Computed values

| formula | space group | method | mean distance from the Ca site to its 12 nearest neighbours [Å] |
|---|---|---|---|
| monoclinic calcium scandium ruthenium oxide (Ca₂ScRuO₆) | No. 12 | DFT-HSE06 | 2.783 |